Within r2SCAN, neutral V_Zr in kappa-phase Mo₄Zr₉O₃ (6h position, fractional coordinates 0.45, 0.91, 0.25, under zirconium-rich conditions) is found to have a unrelaxed formation energy of 3.40 eV and a change of net moment of 0.0 μB.

A neutral Ca vacancy in beta-Ca2SiO4 (P21/c) (site 4e at 0.3 0.66 0.57, Ca-rich) was studied in r2SCAN, where its unrelaxed formation energy equals 10.67 eV and its change of net moment equals 0.0 μB.

Neutral V_Si in andalusite (Al₂SiO₅) (Si-rich) was studied in r2SCAN, where its unrelaxed formation energy equals 16.01 eV and its change of net moment equals 2 μB.

Neutral V_O in SnTiO₄ (Cm) (under O-rich growth conditions, 2a site at x = 0.91, y = 0, z = 0.19) was studied in r2SCAN, where its unrelaxed formation energy equals 5.48 eV and its change of net moment equals 0.0 μB.

Neutral V_Al in AlZnPS (R3m) (Al-rich) was studied in r2SCAN, where its unrelaxed formation energy equals 5.68 eV and its change of net moment equals 1 μB.

Neutral V_Sn in ordered Ba₁.₅Ca₀.₅Sn (Ibam) (Sn-rich) was studied in r2SCAN, where its unrelaxed formation energy equals 3.02 eV.

A neutral N vacancy in InAl3N4 (Cm) (site 2a at 0.42 0 0.73, N-rich) was studied in r2SCAN, where its unrelaxed formation energy equals 3.77 eV.

Neutral V_Zn in alpha-Zn₂BaAs₂ (Wyckoff 4c, x = 0.1, y = 0.25, z = 0.05, zinc-rich) was studied in r2SCAN, where its unrelaxed formation energy equals 1.56 eV and its change of net moment equals 0.0 μB.